DFT results

* dissociation step O2(ad) → 2 O(ad) on tetragonal MoSi2(112) with Si termination and 7.3 × 10¹⁴ preadsorbed O atoms per cm², slab area 1.24 × 10⁻¹⁴ cm² per cell: harmonic transition-state theory on RPBE//rev-vdW-DF2 (remark: the layer has a lower arrangement that the search missed; the surface itself rearranges; counts from the reactant's rearranged layer; the top may be too high, as its layer is in a higher form than the reactant's; may include a further rebuilding of the surface; any barrier to entering the layer is left out) log10 of the reaction probability per collision from the gas (300 °C, if the layer doesn't block it) 0.0
* zinc-blende GaP (F-43m), vacancy of Ga next to a vacancy of P, charge -1, spin 1/2, about Cs symmetry, nucleus: Ga with 4 P at 2.36 to 2.39 Å, 6.78 Å from the atom with the most spin: DD-PBE0 on HSE06 geometries (remark: this charge is never the stable one; the isotropic part lacks core polarization) isotropic ⁶⁹Ga hyperfine coupling a 18.9 MHz, axial ⁶⁹Ga hyperfine coupling b (A∥ = a + 2b) 1.77 MHz
* the reaction CH2C(O)CHC(CH2)O* → CH2C(O)CHC(CH)O* + H* on Rh(111) precovered with 3.0 I per nm², 1.01 nm² cell: RPBE//rev-vdW-DF2 activation barrier from the adsorbed reactant 0.87 eV, reverse activation barrier from the separately adsorbed products 0.70 eV, energy of the transition state less that on the clean surface, both relative to the gas 0.51 eV
* InP, native phosphorus interstitial (P_i), global-minimum configuration found for each charge state: DD-r²SCAN lowest principal value of the elastic dipole (positive if it expands the crystal) (charge +1, Fermi level at the valence band top) 3.8 eV, middle principal value of the elastic dipole (positive if it expands the crystal) (charge +1, Fermi level at the valence band top) 9.4 eV, highest principal value of the elastic dipole (positive if it expands the crystal) (charge +1, Fermi level at the valence band top) 17.0 eV
* fluorine-terminated m-ZrO2(001) with a bridging F density of 7.5 nm⁻²: r²SCAN ΔSCF on r²SCAN+rVV10 geometries (remark: its lab check passed, but had no case like this) core-level O 1s binding energy (interior line, about 5 Å deep, from the vacuum level, calibrated to one measured line) 536.13 eV
* amorphous ternary oxide containing indium and zinc in a mole ratio of 1 to 1, O atom (bonded to 4 Zn; 3.76 Å from the defect) at interstitial H (charge -1; as a hydroxyl; nearest metals Zn at 2.5 Å, In at 2.6 Å, In at 2.7 Å, Zn at 2.8 Å and In at 2.8 Å): r²SCAN (remark: such values missed their lab check; a learned potential made the glass; it may ionize in a larger cell; metals trap two of the electrons, and in HSE06 such forms are almost never as stable as charge +1; includes a lasting rearrangement of the glass) quadrupole coupling C_Q of ¹⁷O -0.77 MHz, field-gradient asymmetry η 0.69
* sublimation Zn2(C8H18NO)2(Et)2(s) → Zn2(C8H18NO)2(Et)2(g) (C8H18NO has SMILES CC(CN(C)C)C(C)(C)[O-]), molecular crystal, space group P21/c, Z = 2 in the primitive cell: rev-vdW-DF2 (remark: this method missed its lab check on differences between like compounds; this functional's sublimation energies depend on the pseudopotentials) static sublimation energy (no vibrations) 139.6 kJ/mol, sublimation enthalpy at 298 K 136.3 kJ/mol, energy to separate the crystal into unrelaxed molecules 145.6 kJ/mol, energy change of a free molecule on relaxing from its shape in the crystal -6.0 kJ/mol
* gas-phase dissociative ionization e⁻ + IrCp(thf) → IrCp⁺ + THF + 2 e⁻, thf: tetrahydrofuran: ωB97M-V//ωB97X-D3(BJ) (remark: not checked against measurements; a ground state's spin is unsure) thermochemical threshold energy at 0 K 7.61 eV